Calculated properties

Formula & Case & Theory & Remark & Result \\
\hline
the reaction CH2NCCH* + O* → CHCNCH* + OH* on Ru(10-11) & - & RPBE//rev-vdW-DF2 & not checked against measurements & ΔE of reaction with adsorbates at infinite separation 0.76 eV \\
the reaction MoO(OH)* → MoO2* + H* on Mo(321) & - & rev-vdW-DF2 & this method missed its lab check & activation energy from the adsorbed reactant 0.39 eV \\
gas-phase electron-impact dissociative ionization CaBr + e⁻ → Ca⁺ + Br + 2e⁻ & - & B2GP-PLYP-D3(BJ)//ωB97X-D3(BJ) & not checked against measurements & reaction threshold energy from thermochemistry at 0 K 9.57 eV \\
(2×1)-reconstructed Si0.5Ge0.5(100) with each dimer atom capped by one H & reaction Ge-H* + SiH2Cl2 → Ge-SiH2Cl* + HCl, 1.22 nm² surface unit cell & ωB97M-V//r²SCAN+rVV10 & not checked against measurements; one random arrangement of the alloy & reaction energy with the products still adsorbed, referenced to the separated reactants 0.28 eV; ΔE_rxn (separated reactants → separated products) 0.50 eV; desorption energy E_des of the gas-phase product 0.23 eV \\
pristine α-Al2O3(0001) & ordered monolayer of the alcohol C18H38O (R-OH → RO* + H*, R = octadecyl, H* on a surface anion), 5.11 molecules per square nanometre, with 1 in the computational cell & rev-vdW-DF2 & - & number of gauche torsions along the tails, N_g 0 per cell; ⟨N_bonds⟩ (molecule–surface) 1 per molecule; bond length between the molecule's anchoring O atom and the substrate Al 1.71 Å \\
monoclinic (P21/c) Hf0.5Zr0.5O2 with Se on 3.12% of the anion sites & stress-free, one quasi-random Hf16Zr16O62Se2 cell & r²SCAN+rVV10 & - & average Bader charge of Hf 2.71 e; average Bader charge of Zr 2.65 e; average Bader charge of O -1.35 e; average Bader charge of Se -1.03 e \\
α-cristobalite SiO2(101) with 4.9 single Si-OH groups per nm² & reaction O-SiMe3* + WF6 → O-WF5* + SiMe3F (inhibitor's displacement; following O-H* + SiMe3(NMe2) → O-SiMe3* + HNMe2; the grafted Si is bonded to one O of the surface), surface cell area 1.63 nm² & HSE06-D3(BJ)//r²SCAN+rVV10 & not checked against measurements; a higher saddle may lie on the way & barrier height referenced to the adsorbed state 2.00 eV; apparent activation energy (TS relative to the separated reactants) 1.56 eV; ΔE‡_rev (adsorbed products) 2.39 eV; maximum uphill energy along the full pathway through desorption, from any state to any later one 2.00 eV \\
the reaction CHCCH* → CHC* + CH* on Si-terminated PtSi(011) (axes b < a < c) & - & optB88-vdW//rev-vdW-DF2 & not checked against measurements; the surface itself rearranges & ΔE of reaction with adsorbates at infinite separation 1.64 eV \\
Si(100)-(2×1) with two H atoms per dimer, one at each end & C atom (in C5H3F6O2; bonded to H, O and 2 C) of reacted hexafluoroacetylacetone (enol) (turned into C5H3F6O2 (with H from the slab, on Si)), adsorbed at a surface density of 0.85 × 10¹⁴ per cm² & PBEsol ΔSCF on r²SCAN+rVV10 geometries & not checked against measurements; other products may be lower & BE(C 1s) minus that of C bonded to O and 2 C in H(hfac) gas with non-H neighbors at 1.23, 1.43 and 1.54 Å -2.47 eV \\
Nb(110) with a terrace Br density of 3.3 per nm² & etch step *NbBr + *Br → NbBr2(g) (the Nb is an adatom, and takes Br from the terrace), surface unit cell of 1.23 nm² & RPBE//r²SCAN+rVV10 & not checked against measurements & activation energy E_a 0.01 eV; barrier for the reverse step, starting from the adsorbed products 0.13 eV \\
butanal adsorbed on bare α-MoO3(010) & adsorbed without dissociation, 0.77/nm² & ωB97M-V//r²SCAN+rVV10 & - & adsorption energy, negative when adsorption is favourable -0.50 eV \\
CH3C(C)CH adsorbed on Al/Co-terminated CoAl(110) & - & r²SCAN+rVV10//rev-vdW-DF2 & the same calculation in rev-vdW-DF2 missed its lab check; the slab's lower magnetic state isn't used & formation energy relative to CH4(g) and H2(g) 4.44 eV \\
product complex of the gas-phase protolysis Ru(EtCp)2 + HI → Ru(EtCp)I + EtCpH & singlet; EtCpH: 1-ethylcyclopentadiene & ωB97M-V//ωB97X-D3(BJ) & not checked against measurements & relative enthalpy at 298 K (vs. separated reactants) 8.7 kJ/mol \\
gas-phase reaction InMe2(NiPr2) → InHMe2 + iPrN=CMe2 & - & transition-state theory on PBE0-D3(BJ) & not checked against measurements & log10 of the HPL rate constant k∞ in s⁻¹ at 200 °C -0.3; log10 of the HPL rate constant k∞ in s⁻¹ at 300 °C 2.1; log10 of the HPL rate constant k∞ in s⁻¹ at 400 °C 3.8 \\
non-crystalline InGaZnO4 formed by cooling at 270 kelvin per picosecond & Ga atom (bonded to 4 O at 1.79 to 1.97 Å), quenched, defect-free, sample ID 7 & r²SCAN with semicore states & such values missed their lab check; a learned potential made the glass; the sign means little, as η is near 1 & ⁷¹Ga QCC (C_Q) -32.3 MHz \\
H3PO4 attack on a Si(NH2)3-NHBH2 cluster representing SiBN with Si–N bond rupture in aqueous medium & plus 3 explicit H2O, etchant conc. 1 M, proceeding associatively & PBE0-D3(BJ)/SMD//B3LYP-D4 & this method missed its lab check & Gibbs free energy of the product complex relative to the separated reactants at 25 °C -56.1 kJ/mol \\